DFT results

When the reaction [C6H4N3]* + HfCl4 → Cl* + [C6H4N3]HfCl3 at a full inhibitor layer of benzotriazole (bound by benzotriazole + OH* → C6H4N3* + H2O; 2.1 per nm²) on amorphous SiO2 with 4.1 OH per 100 Å² of surface (1.45 nm² supercell, gas pressure 10 Pa) is calculated with transition-state theory on ωB97M-V//r2SCAN+rVV10 (remark: not checked against measurements; an unconfirmed saddle; one patch of a glass that a learned potential made; the slab has a lower form; with estimated vibrations), the log10 k_fwd (k_fwd in s⁻¹, adsorbed reactant) at 250 °C is -1.1.